compound	space group	case	method	result
Fe3Rh3AsP2	Pm, no. 6	fixed Fe3Co3AsP2 cell	PBE	mean nearest-neighbour distance 2.224 Å; average first-shell bond length around the Rh site 2.581 Å
ordered Ge0.125Si0.875	Pm, no. 6	fixed PbSi7 cell	r2SCAN	mean nearest-neighbour distance 2.417 Å; average distance from the Ge site to its 4 nearest neighbors 2.456 Å